DFT results

We ran ωB97M-V/SMD//B3LYP-D4 with 12 explicit outer waters plus a DLPNO-CCSD(T) correction found without them on the ligand substitution [Al(H2O)6]³⁺ + C2H4NO2⁻ → [Al(C2H4NO2)(H2O)4]²⁺ + 2 H2O in water (ligand, in any protonation state: acetohydroxamate) (remark: the same calculation in ωB97M-V/SMD missed its lab check; the method's mean absolute error on like measurements is 2.3 log units) and found that its base-10 logarithm of the binding constant K at 25 °C is 10.3.
We ran rev-vdW-DF2 on Cr(C6H6)2 in the solid state (molecular crystal, space group Pa-3, 4 formula units per primitive cell) and found that its ρ is 1.597 g/cm³, its lattice constant is 9.532 Å and its lowest optical phonon frequency at Γ is 46 1/cm.
We ran r2SCAN with semicore states on an In atom (bonded to 5 O at 2.11 to 2.30 Å) in InGaZnO4 with an amorphous structure (quenched structure 7, no defects) (remark: such values missed their lab check, which had only other elements; a learned potential made the glass) and found that its quadrupole coupling constant C_Q of ¹¹⁵In is -147 MHz.
When splitting of chemisorbed CH2C(CH)N into adsorbed CHC(CH)N and a hydrogen adatom on Si-terminated CoSi2(111) is calculated with RPBE//rev-vdW-DF2 (remark: not checked against measurements), the ΔrE for separately adsorbed species is 0.63 eV.
We ran ωB97M-V/SMD//B3LYP-D4 on the second transition state in the aqueous cleavage of the Si-F bond of Si(OH)3-F by NH3 (3 further explicit waters, etchant at 1 mol/L, associative path; at this point: Si-F breaks) and found that its WBI(Si–F_leaving) is 0.15, its IAO charge on the central Si atom is 1.90 e and its IAO-derived partial atomic charge on the F being displaced is -0.65 e.
When a surface Al atom (bonded to 3 O, and to N of the adsorbate; 0.3 Å above the adsorbate-free surface's top heavy atom) beside intact adsorbed SiH2(NHtBu)2 on bare, unpassivated (0001) surface of the α polymorph of Al2O3 (adsorbed at an areal density of 0.73/nm²) is calculated with PBEsol ΔSCF on r2SCAN+rVV10 geometries (remark: its lab check passed, but had no case like this; partly dissociated, with a bond stretched by over 18%; a bond of the surface opens), the Al 2p3/2 CLS relative to the substrate component is -0.71 eV.
When the reaction cyclo[C(C)CHCHCHCH]* → CHCHCHC(C)CH* on Ni-terminated δ-Ni2Si(100) (axes b < a < c) is calculated with rev-vdW-DF2 (remark: not checked against measurements), the ΔrE for separately adsorbed species is 0.78 eV.
We ran DD-RSH-CAM on Pt on Zr's site in ZrO2 [Pca21] (remark: spin-orbit coupling matters here, and is left out; less sure for a partly filled d or f shell) and found that its (+/0) thermodynamic transition level above the valence band edge is 1.82 eV, its donor ionization energy (+/0) is 4.64 eV, its (2-/4-) thermodynamic transition level above the valence band edge is 4.63 eV and its (2-/4-) thermodynamic transition level below the conduction band edge is 1.84 eV.
We ran PBEsol + Boltzmann transport with a constant mean free path on L12 ZrPt3 [No. 221] (cell and coordinates from the r²SCAN meta-GGA) (remark: not checked against measurements) and found that its orbital MR (B ⊥ I, Bλ = 100 T nm, three-axis average) is 1.2 %, its orbital MR (B ⊥ I, Bλ = 1000 T nm, three-axis average) is 71 %, its orbital LMR at B × MFP = 100 T nm (mean of three axes) is 0.062 % and its orbital LMR at B × MFP = 1000 T nm (mean of three axes) is 0.72 %.
When one N2 molecule in porous organosilicate glass (SiCOH) with a CH3:Si ratio of 2:3 (Si27C18O45H54 model) (solute at rest in its lowest-energy site in one amorphous cell, centred 3.05 Å from the nearest atom of the solute-free host, minimum solute–host separation r(N–H) = 2.83 Å) is calculated with r2SCAN+rVV10 (remark: the glass is a bond-switching model), the highest harmonic vibrational wavenumber of the guest in the rigid glass is 2500 1/cm, the rigid-host harmonic frequency ω of guest mode 2 (in descending order of frequency) is 80 1/cm, the 3rd highest guest harmonic frequency in the frozen-host approximation is 70 1/cm, the 4th highest harmonic frequency from the guest-only partial Hessian is 50 1/cm and the 5th highest harmonic frequency from the guest-only partial Hessian is 40 1/cm.
We ran transition-state theory on r2SCAN+rVV10 on HfCl4 adsorbed on bare a-HfO2 (surface cell area 1.19 nm²) (remark: one patch of a glass that a learned potential made; the adsorbed molecule has a nearly broken bond) and found that its Arrhenius parameter Ea of molecular desorption at 250 °C is 3.60 eV, its log10(ν_des / s⁻¹) for desorption of the intact molecule at 250 °C is 17.2, its log10 of the molecular desorption rate constant in s⁻¹ at 150 °C is -25.7, its log10 of the molecular desorption rate constant in s⁻¹ at 250 °C is -17.5, its log10 of the molecular desorption rate constant in s⁻¹ at 350 °C is -11.9 and its log10 of the molecular desorption rate constant in s⁻¹ at 450 °C is -8.0.
We ran PBEsol on HSE06 geometries on a complex of a substitutional Ge impurity at the Si site and an interstitial H atom in α-quartz silicon dioxide [No. 154] (charge 0, spin 1/2, about C1 symmetry, nucleus: O with 1 Si at 1.62 Å and 1 Ge at 1.76 Å, 1.76 Å from the atom with the most spin) (remark: this charge is never the stable one) and found that its isotropic part of the ¹⁷O hyperfine tensor is -50.4 MHz, its anisotropic ¹⁷O hyperfine coupling constant b (A∥ = a + 2b) is -21.4 MHz, its nuclear quadrupole coupling constant of ¹⁷O is -5.33 MHz and its ∫(ρ↑ − ρ↓) dV over the atom's Voronoi cell is 0.127 electrons.
We ran DFT-LDA on TiO2:Sr (rutile, 1 Sr_Ti + 1 V_O in 16 f.u.) (most stable configuration found, cell and ions fully relaxed, Cm symmetry, ideal rutile axes (a ≤ b)) (remark: not checked against measurements; the rutile cell is partly reconstructed; the rutile cell can't hold a distortion that may lower it; undoped rutile TiO2 comes out much too soft; includes local shifts around the defects) and found that its average Ti polar off-centering along a is 0.007 Å, its mean polar displacement Δ_Ti along b is 0.007 Å and its mean Ti polar displacement ⟨uc⟩ is 0.045 Å.
When tris(dimethylamino)silane adsorbed on a full inhibitor layer of aniline (bound by aniline → C6H6N* + ½ H2; 2.0 per nm²), less one molecule per cell, on clean W(110) surface (surface cell area 1.48 nm²) is calculated with transition-state theory on optB88-vdW//r2SCAN+rVV10 (remark: not checked against measurements; with estimated vibrations), the Arrhenius parameter Ea of molecular desorption at 250 °C is 1.33 eV, the log10 of the molecular desorption rate constant in s⁻¹ at 150 °C is 5.2, the log10 of the molecular desorption rate constant in s⁻¹ at 250 °C is 8.3 and the log10 of the molecular desorption rate constant in s⁻¹ at 350 °C is 10.3.
When EtCOOH adsorbed on β-Si3N4(0001) with 6.0 F and 6.0 NH per nm² (associative (non-dissociative) adsorption at 0.67 nm⁻²) is calculated with r2SCAN+rVV10, the adsorption-induced deformation energy of the surface is 0.08 eV, the adsorbate deformation energy is 0.02 eV, the interaction energy (E_int) of the distorted fragments, adsorbate and surface is -0.86 eV and the adsorption energy contribution from nonlocal vdW correlation is -0.28 eV.
We ran RPBE on r2SCAN geometries on one impact of a neutral 4 eV Xe atom on clean Pt(111) surface (incident angle 45° (0° = normal), undeflected path 1.31 Å from one Pt and 1.61 Å from a second, both in the topmost layer, sample at 0 K, frame with the highest force on the projectile) (remark: not checked against measurements; one trajectory, not a mean) and found that its E_pot − E_pot(slab at rest, projectile at ∞) is 2.29 eV.
We ran scalar-relativistic Hartree-Fock on a pair of neutral N and Mn atoms in vacuum (unrestricted formalism, lowest electronic state obtained) (remark: unlike r2SCAN's) and found that its excess of α over β electrons at an interatomic distance of 0.2 Å is 2, its excess of α over β electrons at an interatomic distance of 0.25 Å is 2, its excess of α over β electrons at an interatomic distance of 0.3 Å is 2, its excess of α over β electrons at an interatomic distance of 0.35 Å is 2, its excess of α over β electrons at an interatomic distance of 0.4 Å is 2 and its excess of α over β electrons at an interatomic distance of 0.45 Å is 2.
We ran B3LYP-D4/C-PCM on the second intermediate in the aqueous cleavage of the Si-As bond of SiH2(OH)-AsH2 (a cluster model of arsenic-doped silicon) by OH⁻ (3 further explicit waters, etchant at 1 mol/L, associative path; at this point: with the bond broken and a new group on the center) and found that its Si-As bond distance (bond to the leaving group) is 4.035 Å.
When rutile platinum(IV) oxide [No. 136] (cell and coordinates from the r²SCAN meta-GGA) is calculated with GGA-PBEsol (remark: it has a gap, or nearly one, in some functional, so may be no metal; the lattice has imaginary phonons at 295 K in one or more functionals), the areal ballistic conductance for transport normal to the (001) plane is 0.488 ×10¹⁵ S/m², the areal ballistic conductance for transport normal to the (100) plane is 0.430 ×10¹⁵ S/m², the areal ballistic conductance for transport normal to the (110) plane is 0.405 ×10¹⁵ S/m², the areal ballistic conductance for transport normal to the (101) plane is 0.470 ×10¹⁵ S/m² and the areal ballistic conductance for transport normal to the (111) plane is 0.462 ×10¹⁵ S/m².
We ran r²SCAN on a substitutional Ru impurity at the In site in bixbyite indium sesquioxide (most stable configuration of each charge state) (remark: the supercell may bias an open shell's anisotropy; not checked against measurements) and found that its P_min (q = 0), lowest principal value of the elastic dipole tensor Pij (P > 0 for expansion) is -6.5 eV, its middle principal value of the elastic dipole tensor Pij at q = 0 (positive = expands the crystal) is -5.7 eV and its elastic dipole tensor, max. principal value (q = 0, > 0 for expansion) is -4.1 eV.
When Si (Fd-3m) with As on 0.781% of the Si sites (3.9×10²⁰ cm⁻³) (periodic array of neutral dopants, at the undoped r2SCAN lattice) is calculated with r²SCAN (remark: not checked against measurements), the spin–orbit coupling (SOC) contribution to the Fermi level position above the conduction band bottom for rigid-band filling of the pure host to the same electron density is 0.000 eV.
When an O vacancy with 2 N in place of 2 O beside it near the interface of amorphous HfO2 on amorphous InGa3Zn2O8 (0.7 Å into the amorphous InGa3Zn2O8 from interface 1) is calculated with HSE (remark: one site in one model; the defect moves or rebonds away from this site; this method missed its lab check), the isotropic N-14 hyperfine coupling constant of the atom with the largest spin density, charge state +4 is 26.1 MHz.
We ran r2SCAN ΔSCF on Li on Zn's site next to Sn on Zn's site in wurtzite ZnO [P63mc] (charge +1, atom: O with 1 Sn at 1.97 Å, 2 Zn at 1.98 Å and 1 Li at 2.07 Å, 2.0 Å from the defect) (remark: such values missed their lab check) and found that its O 1s core-electron binding energy shift (ΔCEBE) relative to the pristine lattice is 0.64 eV, its O 1s BE shift due to initial-state effects, relative to the perfect lattice is 0.57 eV and its core-hole screening component of the oxygen 1s XPS chemical shift vs. the defect-free crystal is 0.07 eV.
When isolated Cl adatom on an unsupported 1T-ZrSe2 monolayer is calculated with HSE (remark: depends on the cell's size; not checked against measurements), the binding energy of the free neutral atom to the sheet (positive if bound) is 1.03 eV.
When the reaction Ru(tmm)(CO)2* → Ru(tmm)(CO)* + CO* on Al-terminated RuAl(100) (tmm: trimethylenemethane) is calculated with rev-vdW-DF2 (remark: this method puts whole depositions too far uphill; a bond is so stretched that an adsorbate may be little more than its pieces), the ΔrE for separately adsorbed species is 1.07 eV.
When a complex of a substitutional O impurity at the C site and an interstitial O atom in 4H-silicon carbide [No. 186] (most stable configuration of each charge state) is calculated with HSE (remark: not checked against measurements), the P_min (q = 0), lowest principal value of the elastic dipole tensor Pij (P > 0 for expansion) is 6.9 eV, the middle principal value of the elastic dipole tensor Pij at q = 0 (positive = expands the crystal) is 10.3 eV and the elastic dipole tensor, max. principal value (q = 0, > 0 for expansion) is 25.3 eV.
We ran HISS on an O vacancy near the interface of amorphous ZrO2 on amorphous Al2O3 (4.2 Å into the amorphous ZrO2 from interface 1, at a site bonded to 3 Zr) (remark: one site in one model; a nearby site is lower; a lower state of another sort isn't counted; a lower structure may be missing; the same calculation in HSE06 missed its lab check) and found that its effective correlation energy U (negative for negative-U behavior), charge state +1 is 0.11 eV.
When the reaction H2O(g) → O(surface) + H2(g) on initially bare Al(110), after adsorbing 2.2 O per nm² (0.90 nm² cell) is calculated with r2SCAN+rVV10 (remark: this method missed its lab check), the avg. reaction energy, zero to current coverage is -1.88 eV.
We ran RPBE//rev-vdW-DF2 on the elementary step CH2C(O)CHC(CH)O* + * → CH2C(O)CHC(C)O* + H* on Mo(111) (remark: not checked against measurements) and found that its ΔrE for separately adsorbed species is -0.56 eV.
When splitting of chemisorbed SiH2F2 into adsorbed SiHF2 and a hydrogen adatom on Si-terminated TaSi2(10-12) is calculated with rev-vdW-DF2 (remark: not checked against measurements), the ΔrE for separately adsorbed species is -0.22 eV.
We ran ωB97M-V//ωB97X-D3(BJ) on the MnI(CO)⁻ + CO dissociation channel of gas-phase MnI(CO)2⁻ (remark: not checked against measurements; spin-contaminated) and found that its dissociation energy at 0 K is 1.10 eV.
We ran r2SCAN+rVV10 on a t-Hf0.5Zr0.5O2 (101) slab in vacuum (P42/nmc, 5 cation layers) (indices based on a 3.6 × 3.6 × 5.2 Å unit cell, layered Hf/Zr ordering, 1 adsorbed H2O per face, 45 Å² surface cell) (remark: the same calculation in HSE06 missed its lab check; sensitive to the arrangement of H; the k-mesh can miss a band edge) and found that its ionization energy from the bulk VBM at the surface with the higher vacuum level is 7.25 eV and its ionisation energy from the bulk band edge (face with the lower vacuum level) is 7.21 eV.